DFT results

amorphous InGaZnO4 (cooled at 3 K/ps), interstitial H (charge 0; with a neutral H atom or a hole on O) | HSE06 on r²SCAN geometries (remark: not checked against measurements; a learned potential made the glass; such forms are almost never the stable ones; most sites ionize in HSE06) | rms width of the whole ESR spectrum from In, Ga and H hyperfine splittings (mean of 13 sites): 19.9 mT | rms width of the whole ESR spectrum from In, Ga and H hyperfine splittings (smallest of 13 sites): 15.8 mT | maximum standard deviation of the full EPR spectrum due to In, Ga and H hyperfine coupling among 13 sites: 30.2 mT | 1σ spread among 13 sites in the standard deviation of the whole electron spin resonance pattern due to indium, gallium and hydrogen hyperfine splittings: 3.7 mT
amorphous GaZnO_x (Ga/Zn = 2/1), O vacancy (charge +1; the missing O was bonded to 2 Ga and 1 Zn; nearest metals Ga at 1.6 Å, Zn at 2.0 Å, Ga at 2.5 Å, Zn at 2.9 Å and Ga at 3.1 Å) | LAK on r²SCAN geometries (remark: not checked against measurements; a learned potential made the glass; this form is never the stable one in HSE06) | standard deviation σ of the entire In, Ga and H hyperfine pattern in ESR: 103.4 mT | overall ESR hyperfine broadening from In, Ga and H nuclei (standard deviation σ, single dominant nucleus excluded): 3.9 mT | participation ratio (PR) of the spin density as a fraction of a roughly 170-atom cell: 0.031
amorphous GaZnO_x (Ga/Zn = 1/5), O vacancy (charge +1) | LAK on r²SCAN geometries (remark: not checked against measurements; a learned potential made the glass; such forms are almost never the stable ones; some sites may ionize in a larger cell; some sites aren't minima in HSE06) | rms width of the whole ESR spectrum from In, Ga and H hyperfine splittings (mean of 30 sites): 30.1 mT | rms width of the whole ESR spectrum from In, Ga and H hyperfine splittings (smallest of 30 sites): 0.2 mT | maximum standard deviation of the full EPR spectrum due to In, Ga and H hyperfine coupling among 30 sites: 83.9 mT | 1σ spread among 30 sites in the standard deviation of the whole electron spin resonance pattern due to indium, gallium and hydrogen hyperfine splittings: 30.6 mT
amorphous In-Ga-Zn oxide (In:Ga:Zn = 1:3:6), O vacancy (charge +1; the missing O was bonded to 1 Ga and 2 Zn; nearest metals Ga at 1.6 Å, Zn at 1.7 Å, Zn at 2.6 Å, Ga at 3.0 Å and Zn at 3.7 Å) | DFT (r2SCAN) (remark: not checked against measurements; a learned potential made the glass; this form is never the stable one in HSE06) | standard deviation σ of the entire In, Ga and H hyperfine pattern in ESR: 36.0 mT | overall ESR hyperfine broadening from In, Ga and H nuclei (standard deviation σ, single dominant nucleus excluded): 0.7 mT | participation ratio (PR) of the spin density as a fraction of a roughly 150-atom cell: 0.050
a-In–Ga–Zn–O with cation ratio In:Ga:Zn = 1:1:4, O vacancy (charge +1; the missing O was bonded to 1 In and 3 Zn; nearest metals Zn at 1.7 Å, Zn at 1.7 Å, Zn at 1.9 Å, In at 2.4 Å and Ga at 3.6 Å) | HSE06 on r²SCAN geometries (remark: not checked against measurements; a learned potential made the glass; this form is never the stable one in HSE06) | standard deviation σ of the entire In, Ga and H hyperfine pattern in ESR: 7.0 mT | overall ESR hyperfine broadening from In, Ga and H nuclei (standard deviation σ, single dominant nucleus excluded): 5.3 mT | participation ratio (PR) of the spin density as a fraction of a roughly 160-atom cell: 0.067
amorphous GaZnO_x (Ga/Zn = 1/1), interstitial H (charge 0; with a neutral H atom or a hole on O) | HSE06 on r²SCAN geometries (remark: not checked against measurements; a learned potential made the glass; such forms are almost never the stable ones; some sites aren't minima in HSE06; some sites ionize in HSE06) | rms width of the whole ESR spectrum from In, Ga and H hyperfine splittings (mean of 8 sites): 16.6 mT | rms width of the whole ESR spectrum from In, Ga and H hyperfine splittings (smallest of 8 sites): 14.6 mT | maximum standard deviation of the full EPR spectrum due to In, Ga and H hyperfine coupling among 8 sites: 20.4 mT | 1σ spread among 8 sites in the standard deviation of the whole electron spin resonance pattern due to indium, gallium and hydrogen hyperfine splittings: 1.8 mT
non-crystalline Ga$_2$O$_3$, O vacancy (charge +1; the missing O was bonded to 3 Ga; nearest metals Ga at 1.9 Å, Ga at 2.3 Å, Ga at 2.5 Å, Ga at 2.7 Å and Ga at 2.9 Å) | LAK on r²SCAN geometries (remark: not checked against measurements; a learned potential made the glass; the structure isn't a minimum in HSE06; this form is never the stable one in HSE06) | standard deviation σ of the entire In, Ga and H hyperfine pattern in ESR: 119.8 mT | overall ESR hyperfine broadening from In, Ga and H nuclei (standard deviation σ, single dominant nucleus excluded): 6.1 mT | participation ratio (PR) of the spin density as a fraction of a roughly 180-atom cell: 0.027
amorphous InGaO_x (In/Ga = 1/5), O vacancy (charge +1; the missing O was bonded to 3 Ga; nearest metals Ga at 1.5 Å, Ga at 1.9 Å, Ga at 2.1 Å, Ga at 3.2 Å and Ga at 3.5 Å) | DFT (r2SCAN) (remark: not checked against measurements; a learned potential made the glass; this form is never the stable one in HSE06) | standard deviation σ of the entire In, Ga and H hyperfine pattern in ESR: 86.8 mT | overall ESR hyperfine broadening from In, Ga and H nuclei (standard deviation σ, single dominant nucleus excluded): 15.4 mT | participation ratio (PR) of the spin density as a fraction of a roughly 180-atom cell: 0.035
a-In–Ga–Zn–O with cation ratio In:Ga:Zn = 2:1:2, O vacancy holding one H (charge 0; as H on metal; the missing O was bonded to 2 In and 1 Zn; nearest metals Zn at 1.8 Å, In at 2.1 Å, In at 2.4 Å, Zn at 2.9 Å and Ga at 3.6 Å) | LAK on r²SCAN geometries (remark: not checked against measurements; a learned potential made the glass; this form is never the stable one in HSE06) | standard deviation σ of the entire In, Ga and H hyperfine pattern in ESR: 306.0 mT | overall ESR hyperfine broadening from In, Ga and H nuclei (standard deviation σ, single dominant nucleus excluded): 5.9 mT | participation ratio (PR) of the spin density as a fraction of a roughly 160-atom cell: 0.040
amorphous In-Ga-Zn oxide (In:Ga:Zn = 1:2:1), interstitial H (charge 0; as H on metal; nearest metals Zn at 1.8 Å, Ga at 2.2 Å, In at 3.2 Å, In at 3.3 Å and Ga at 3.3 Å) | DFT (r2SCAN) (remark: not checked against measurements; a learned potential made the glass; the structure isn't a minimum in HSE06; this form is never the stable one in HSE06) | standard deviation σ of the entire In, Ga and H hyperfine pattern in ESR: 18.7 mT | overall ESR hyperfine broadening from In, Ga and H nuclei (standard deviation σ, single dominant nucleus excluded): 6.3 mT | participation ratio (PR) of the spin density as a fraction of a roughly 170-atom cell: 0.026
amorphous In-Ga-Zn oxide (In:Ga:Zn = 2:3:1), O vacancy (charge +1; the missing O was bonded to 2 Ga and 1 Zn; nearest metals Ga at 1.8 Å, Ga at 1.8 Å, Zn at 2.7 Å, Ga at 3.5 Å and Zn at 3.5 Å) | LAK on r²SCAN geometries (remark: not checked against measurements; a learned potential made the glass; this form is never the stable one in HSE06) | standard deviation σ of the entire In, Ga and H hyperfine pattern in ESR: 41.2 mT | overall ESR hyperfine broadening from In, Ga and H nuclei (standard deviation σ, single dominant nucleus excluded): 25.0 mT | participation ratio (PR) of the spin density as a fraction of a roughly 170-atom cell: 0.044
amorphous Ga-Zn oxide (Ga:Zn = 5:1), O vacancy (charge +1; the missing O was bonded to 3 Ga; nearest metals Ga at 1.8 Å, Ga at 1.9 Å, Ga at 2.9 Å, Zn at 3.7 Å and Ga at 3.7 Å) | LAK on r²SCAN geometries (remark: not checked against measurements; a learned potential made the glass; this form is never the stable one in HSE06) | standard deviation σ of the entire In, Ga and H hyperfine pattern in ESR: 127.4 mT | overall ESR hyperfine broadening from In, Ga and H nuclei (standard deviation σ, single dominant nucleus excluded): 12.3 mT | participation ratio (PR) of the spin density as a fraction of a roughly 170-atom cell: 0.027